First-principles data

With DFT-PBE, we obtain for the (111) surface of LaSn (Cmcm) a work function φ of 3.47 eV.

Calculations on the (1 1 1) face of cubic B6Th (Pm-3m) with DFT-r2SCAN yield a work function φ of 3.47 eV. Measurements on B6Th (Pm-3m) find a work function of 2.92 eV (Richardson constant 0.3 A/cm2K2).